ferroelectric orthorhombic hafnium(IV) oxide, Si-Zr pair (Si_{Hf}–Zr_{Hf}), charge +1, spin 1/2, about C1 symmetry, nucleus: Hf with 7 O at 2.05 to 2.32 Å, 3.54 Å from the atom with the most spin by DD-PBE0 on HSE06 geometries (remark: the electron may be partly the host's own; the isotropic part lacks core polarization) → isotropic ¹⁷⁷Hf hyperfine coupling a -5.13 MHz, axial ¹⁷⁷Hf hyperfine coupling b (A∥ = a + 2b) 0.17 MHz
hafnium zirconate (space group Pc, #7), Mg-vacancy pair (Mg_{Hf}–V_{O}), polar orthorhombic phase, Hf and Zr in alternate (001) planes, charge +1, spin 1/2, on the O site with 2 Hf and 1 Zr at a mean 2.11 Å, about C1 symmetry, nucleus: Hf with 7 O at 2.03 to 2.28 Å, 3.16 Å from the atom with the most spin by DD-PBE0 on HSE06 geometries (remark: this charge is never the stable one; the isotropic part lacks core polarization) → isotropic ¹⁷⁷Hf hyperfine coupling a -0.95 MHz, axial ¹⁷⁷Hf hyperfine coupling b (A∥ = a + 2b) 0.16 MHz